First-principles data

Task: estimate the rev-vdW-DF2 result for WC-type RuB (remark: not checked against measurements).
Answer: enthalpy of formation at 298 K (harmonic approximation) -0.332 eV/atom

Task: estimate the RPBE//rev-vdW-DF2 result for tetragonal TiH₂ (remark: not checked against measurements).
Answer: ΔH_f(298 K) from Ti(s) and H₂(g, 1 bar), harmonic approximation -0.360 eV/atom

Task: estimate the r2SCAN+rVV10//rev-vdW-DF2 result for beta-TiCl₃ (remark: not checked against measurements; has imaginary modes; open d shells are described poorly without a U).
Answer: ΔH_f(298 K) from Ti(s) and Cl₂(g, 1 bar), harmonic approximation -1.971 eV/atom

Task: estimate the RPBE//rev-vdW-DF2 result for D022 Al₃Ta.
Answer: enthalpy of formation at 298 K (harmonic approximation) -0.307 eV/atom